Compound	Space group	System	Theory	Vacuum work function [eV]
Fe2Rh5Ge	Pbam	(201) surface plane	r2SCAN	4.75
Ni5Si2	Cccm	(110) surface plane, non-spin-polarized	r2SCAN	4.81
Sm3Cu4Sn4	Immm	(121) surface plane	r2SCAN	3.88
L12 Pd3Sn	Pm-3m	(111) surface plane	r2SCAN	4.68
SrLaGa4	P6/mmm	(10-12) surface plane	r2SCAN	3.59
Sc2N	R-3m	(10-17) surface plane	PBEsol	3.08
Fe6AlGe	P4/mmm	(312) surface plane	r2SCAN	4.25
ScPdZn	Cmcm	(130) surface plane	r2SCAN	3.77